Calculations on Sr$_{2}$NiRh$_{4}$Sn$_{3}$ (P$\bar{4}$m2) with DFT-r2SCAN yield an average volume of strontium atoms by Bader partitioning of 18.4 Å3, an average volume of nickel atoms by Bader partitioning of 16.1 Å3, an average volume of rhodium atoms by Bader partitioning of 23.0 Å3 and an average volume of tin atoms by Bader partitioning of 21.7 Å3.
With DFT-r2SCAN, we obtain for Ni$_{4}$AuIn (F$\bar{4}$3m) a site-resolved magnetic moment (Ni) of 0.43 Bohr magnetons.
With DFT-r2SCAN, we obtain for CoCu2Al8 (C2/m) an abs. cross section per particle volume (small sphere in water, 400–700 nm) of 9.5 μm²/μm³ and an abs. cross section per particle volume (small sphere in water, 700–1350 nm) of 3.0 μm²/μm³.
With DFT-r2SCAN, we obtain for Mg$_{3}$Ru$_{3}$Ga$_{2}$B (P$\bar{6}$2m) an interband part of Im ε(ω) at a photon energy of 3 eV of 16 and an interband part of Im ε(ω) at a photon energy of 5 eV of 7.6.
Calculations on ScRuIrAl (F-43m) with DFT-r2SCAN yield a real part of the dielectric constant at a wavelength of 633 nm of 8.4 and an ε$_{2}$ at 633 nm of 17.
As measured, HgCl (I4/mmm) has a refractive index of 2.66 (tetragonal, at 589 nm, higher of two listed values) and a size of the birefringence of 0.64 (at 589 nm). Calculations on HgCl (I4/mmm) with r²SCAN+rVV10 shifted to the HSE06 gap yield a n$_{∞}$ of 2.23, an electronic dielectric constant of 4.97, a 589 nm refractive index of 2.34, a long-wavelength refractive-index anisotropy of 0.518, a birefringence Δn at 589 nm of 0.636 and an Abbe number (ν$_{d}$) of 14.
With r²SCAN+rVV10, we obtain for CaAgSbTe$_{3}$ (P2$_{1}$/m) an average volume of silver atoms by Bader partitioning of 20.9 Å3, an average volume of calcium atoms by Bader partitioning of 15.4 Å3, an average volume of antimony atoms by Bader partitioning of 24.4 Å3 and an average volume of tellurium atoms by Bader partitioning of 39.5 Å3.
With DFT-r2SCAN, we obtain for Cd$_{4}$Al$_{6}$O$_{12}$Te (I$\bar{4}$3m) a minimum aluminum–oxygen bond distance d$_{min}$ of 1.76 Å, a minimum cadmium–oxygen bond distance d$_{min}$ of 2.21 Å and a minimum cadmium–tellurium bond distance d$_{min}$ of 2.80 Å.
With r²SCAN+U+rVV10 shifted to the HSE06 gap, we obtain for Tl$_{2}$MoI$_{2}$Cl$_{4}$ (C2/m) a computed absorption onset energy minus bandgap of 0.66 eV, an absorption threshold for vertical transitions at α = 10 μm⁻¹ of 2.86 eV, an α at 589 nm (direct transitions only) of 1.0 per μm and an ideal solar conversion efficiency of a 0.5 micron thick PV cell without phonon-assisted absorption of 12.8 %.
Calculations on Y$_{2}$AlS (Cmcm) with DFT-r2SCAN yield an unscreened Drude plasma energy of 3.14 eV, an unscreened plasma energy (minimum over polarisation directions) of 2.48 eV, an energy of the lowest plasmon mode of 13.13 eV, a localized surface plasmon resonance quality factor −ε$_{1}$/ε$_{2}$ at 633 nm of 0.24, a solar absorptance at zero transmittance of 47 % and a visible light transmittance of a 10 nm film of 44 %.
Calculations on CaZrGeO5 (P-1) with DFT-r2SCAN yield an average Bader charge of Ca of 1.64 e, an average Bader charge of Zr of 2.71 e, an average Bader charge of Ge of 2.46 e and an average Bader charge of O of -1.36 e.
Calculations on La$_{2}$Al$_{2}$I (P6$_{3}$/mmc) with r²SCAN+rVV10 yield a bulk modulus B of 53 GPa.